Be2PN3 [Cmc21] was studied in HISS, where its calculated band gap Eg equals 7.11 eV.
Within HSE06, In2Au3As5 [R3m] is found to have a calculated band gap Eg of 0.00 eV.
K3NaMoWO8 [P3m1] (-0.5% uniaxial strain along [11-20]) was studied in HSE06, where its calculated band gap Eg equals 6.31 eV.
Within HISS, CrZnAl2 [I-4m2] (on the lattice of WZnAl2) is found to have a calculated band gap Eg of 0.00 eV.
Within LDA, Mg4Ga2AsPN8 [Pm] is found to have a calculated band gap Eg of 2.31 eV.
Within GAM, Ga6N5As [P31m] is found to have a calculated band gap Eg of 0.86 eV.
Within r2SCAN, RaSrSeTe [R3m] is found to have a calculated band gap Eg of 2.22 eV.
Within r2SCAN-L, TiPtSi [P63mc] (lattice fixed to that of TiCoSi) is found to have a calculated band gap Eg of 0.00 eV.
Within LDA, In3GaSe3S [Cm] (at 4 GPa) is found to have a calculated band gap Eg of 0.48 eV.
Within r2SCAN+SOC, Ti2Sn2Te3SSe4 [P1] is found to have a calculated band gap Eg of 0.45 eV.
CaYPd4Zn2 [P-6m2] was studied in HSE06, where its calculated band gap Eg equals 0.00 eV.
Within PBEsol, FrK3F4 [Cmmm] is found to have a calculated band gap Eg of 5.13 eV.
CaB2SiO6 [R-3] (-1% biaxial strain in the (11-20) plane) was studied in RS-DDH, where its calculated band gap Eg equals 9.42 eV.
LuTiNO2 [I212121] (lattice fixed to that of LaTiNO2) was studied in HSE06, where its calculated band gap Eg equals 2.46 eV.
Au3Sn [Pmmn] was studied in MS-B86bl, where its calculated band gap Eg equals 0.00 eV.
Cd3SeTe2 [Pmm2] was studied in HSE06, where its calculated band gap Eg equals 1.30 eV.
Within HSE06, Sc2Te3 [C2/c] (at 4 GPa) (remark: doubtful) is found to have a calculated band gap Eg of 0.27 eV.
CB4Cl6O [R3m] (at 1.5 GPa) was studied in r2SCAN+D3(BJ), where its calculated band gap Eg equals 4.41 eV.
PbMgSnS3 [Imm2] was studied in HSE06, where its calculated band gap Eg equals 0.74 eV.
Zr2Nb2VN5 [P3m1] was studied in HISS, where its calculated band gap Eg equals 0.00 eV.
Rb2KNbO4 [I-42m] was studied in sX-LDA, where its calculated band gap Eg equals 4.46 eV.
Within rev-vdW-DF2, SnTiS2Se2 [P3m1] (at 6 gigapascals) is found to have a calculated band gap Eg of 0.00 eV.
Al3AsSb2 [P3m1] (-1.6% (0001) biaxial strain) was studied in Hartree-Fock, where its calculated band gap Eg equals 6.38 eV.
CrCo2In Heusler alloy was studied in PBEsol, where its calculated band gap Eg equals 0.00 eV.
Within HISS, MgCu2GeTe4 [I-42m] (at 4 GPa) is found to have a calculated band gap Eg of 1.36 eV.
Within HSE06, Cu2Ag2Al [I4/mmm] is found to have a calculated band gap Eg of 0.00 eV.
Within HSE06, RbCuO2 [Cmcm] (on the lattice of CsCuO2) is found to have a calculated band gap Eg of 2.95 eV.
Within HSE06, TaIr3Al2 [P4/mmm] is found to have a calculated band gap Eg of 0.00 eV.
Within PBEsol+SOC, Ba2CuNiO4 [C2/m] (-2% (001) biaxial strain) is found to have a calculated band gap Eg of 0.29 eV.
Within r2SCAN+SOC, ordered Sn0.9Si0.1 [I-4] is found to have a calculated band gap Eg of 0.00 eV.
Ni2CuSn [I4/mmm] (+2% (001) biaxial strain, out-of-plane dimension fixed) was studied in HSE06 (remark: doubtful: it relaxed to a cell whose proportions differ from the given one's by over 8%), where its calculated band gap Eg equals 0.00 eV.
Within HSEsol, PdInAu2Sn2 [R3m] is found to have a calculated band gap Eg of 0.00 eV.